{"formula": "ordered Ru2Ge0.5Si0.5", "sg": "P-6m2, No. 187", "xc": "r2SCAN meta-GGA", "net spin moment [μB per atom]": 0.44}
{"formula": "LiAgZn2", "sg": "Fm-3m", "xc": "DFT (PBEsol)", "V/N [Å^3/atom]": 14.5}